Computed values

[transition-state theory on rev-vdW-DF2//r²SCAN+rVV10] non-crystalline SiO2 with 4.1 surface OH groups per square nanometer, tricarbonyl(trimethylenemethane)ruthenium adsorbed on a full inhibitor layer of methanesulfonic acid (bound by MeSO3H + OH* → CH3SO3* + H2O; 3.4 per nm²), less one molecule per cell,, 1.45 nm² cell (remark: not checked against measurements; one patch of a glass that a learned potential made; the slab has a lower form; with estimated vibrations): Arrhenius activation energy of molecular desorption at 250 °C = 0.64 eV, 150 °C rate constant for desorption as the intact molecule, as log10(k/s⁻¹) = 9.9, 250 °C rate constant for desorption as the intact molecule, as log10(k/s⁻¹) = 11.4, 350 °C rate constant for desorption as the intact molecule, as log10(k/s⁻¹) = 12.4
[transition-state theory on optB88-vdW//r²SCAN+rVV10] amorphous Si3N4 surface with 4.3 NH2 nm⁻² and 4.3 NH nm⁻², MoCl5 adsorbed on a full inhibitor layer of methanesulfonic acid (bound by MeSO3H + NH2* → CH3SO3* + NH3; 3.4 per nm²), less one molecule per cell,, 1.16 nm² cell (remark: not checked against measurements; one patch of a glass that a learned potential made; the slab has a lower form; with estimated vibrations): Arrhenius activation energy of molecular desorption at 400 °C = 1.19 eV, 250 °C rate constant for desorption as the intact molecule, as log10(k/s⁻¹) = 7.6, 400 °C rate constant for desorption as the intact molecule, as log10(k/s⁻¹) = 10.2, 550 °C rate constant for desorption as the intact molecule, as log10(k/s⁻¹) = 11.8
[transition-state theory on optB88-vdW//r²SCAN+rVV10] bare ruthenium(0001), (ethylcyclopentadienyl)(pyrrolyl)ruthenium adsorbed on a full inhibitor layer of (dimethylamino)trimethylsilane (bound by SiMe3(NMe2) → SiC5H14N* + ½ H2; 1.9 per nm²), less one molecule per cell,, 1.57 nm² cell (remark: not checked against measurements; with estimated vibrations): Arrhenius activation energy of molecular desorption at 250 °C = 2.27 eV, 150 °C rate constant for desorption as the intact molecule, as log10(k/s⁻¹) = -8.9, 250 °C rate constant for desorption as the intact molecule, as log10(k/s⁻¹) = -3.7, 350 °C rate constant for desorption as the intact molecule, as log10(k/s⁻¹) = -0.3
[transition-state theory on rev-vdW-DF2//r²SCAN+rVV10] bare tungsten(110), MoCl5 adsorbed on a full inhibitor layer of hexafluoroacetylacetone (enol) (bound by Hhfac → C5HO2F6* + ½ H2; 2.0 per nm²), 1.48 nm² cell (remark: not checked against measurements; with estimated vibrations): Arrhenius activation energy of molecular desorption at 400 °C = 2.31 eV, 250 °C rate constant for desorption as the intact molecule, as log10(k/s⁻¹) = -3.6, 400 °C rate constant for desorption as the intact molecule, as log10(k/s⁻¹) = 1.4, 550 °C rate constant for desorption as the intact molecule, as log10(k/s⁻¹) = 4.5